{"compound": "hydroxylated monoclinic ZrO₂ (1̄11) facet with 4.5 μ-OH groups per nm²", "system": "surface Zr atom (bonded to 6 O, and to 2 O of the adsorbate; 1.1 Å below the adsorbate-free surface's top heavy atom) beside reacted acetylacetone (enol) (split into C5H7O2 (on Zr) and H (on O)), coverage 0.75 per nm²", "method": "r2SCAN+rVV10", "remark": "other products may be lower", "smallest bond length d(Zr–O) [Å]": 2.13, "max. Zr-O bond distance [Å]": 2.23, "shortest surface–adsorbate Zr–O distance [Å]": 2.20, "longest Zr–O(ads) bond length [Å]": 2.71}